Computed values

α-cristobalite SiO2(101) with 4.9 single silanols per nm², band of the bend of OH bonded to Ru and Si (one mode per cell) at the reacting site before the step O-Ru(C5H5)* + H2O → O-Ru(OH)* + CpH (earlier: RuCp2 binds at O-H and loses Cp as CpH), 1.6 nm² cell / rev-vdW-DF2 (remark: not checked against measurements) / out-of-plane IR intensity per cell: 1.2 km/mol
Si(001)-(2×1) slab with the remaining surface sites passivated by hydrogen, band of the Si-C stretch of CH3 bonded to Si (one mode per cell) at the reacting site after the step SiH3CH3(g) → SiH3* + CH3* (at the two atoms of one dimer (bare Si and bare Ge)), in-plane cell area of 2.4 nm² / r2SCAN+rVV10 (remark: not checked against measurements; the product may have lower forms) / out-of-plane IR intensity per cell: 3.1 km/mol